| Crystal | Space group | System | Functional | Remark | Result |
|---|---|---|---|---|---|
| reaction Rh(hfac)(CO)2* → Rh(hfac)(CO)* + CO* on Rh(111) precovered with 7.6 O per nm² | - | 1.57 nm² cell, hfac: hexafluoroacetylacetonate | rev-vdW-DF2 | this method missed its lab check on clean surfaces' barriers; the layer rearranges into a higher form than its reference, and a lower one may exist; the layer has a lower arrangement that the search missed; the search may have missed a lower arrangement of the layer | energy barrier for the surface reaction from the adsorbed initial state 0.52 eV |
| (101) surface of α-cristobalite SiO2 with 4.9 Q³ silanols/nm² | - | band of the symmetric N-C stretch of CH2 bonded to C and N (mixed with the rock of CH3 bonded to C; C-C stretch of CH3 bonded to C; one mode per cell) at the reacting site after the step O-H* + Hf(NEt2)4 → O-Hf(NEt2)3* + HNEt2, 1.6 nm² surface cell | rev-vdW-DF2 | the product may have lower forms | avg. bond length (stretching bonds) 1.483 Å |
| praseodymium-doped tetragonal ZrO2 (space group P42/nmc) with Pr on 18.8% of its cation sites and compensating vacancies on 4.69% of its O sites | - | fully relaxed, single Zr26Pr6O61 SQS | r²SCAN+rVV10 | this method missed its lab check; the tetragonal cell is distorted, and is tetragonal only on average; nearer to cubic than to tetragonal | mean static relative permittivity at constant strain 32.1; minimum principal value of the static relative permittivity tensor at fixed strain 28.0; intermediate principal value of the clamped static dielectric tensor 31.3; highest principal component of the static clamped-strain permittivity 36.9 |
| wurtzite AlN | P6_3mc | Zr atom occupying an Al lattice site neighboring a B atom occupying an Al lattice site, charge -1, spin 1, about Cs symmetry, nucleus: Al with 4 N at 1.83 to 1.92 Å, 3.45 Å from the atom with the most spin, mean of 2 alike | HSE06 hybrid DFT | sensitive to the k-mesh | quadrupole coupling constant C_Q(²⁷Al) -6.00 MHz; EFG asymmetry parameter η 0.57; integrated spin magnetization in the atom's Voronoi volume 0.014 electrons; integrated s spin density inside the atomic PAW sphere 0.002 electrons; p-orbital spin population in the atom's PAW sphere 0.004 electrons; d-orbital spin population in the atom's PAW sphere 0.002 electrons |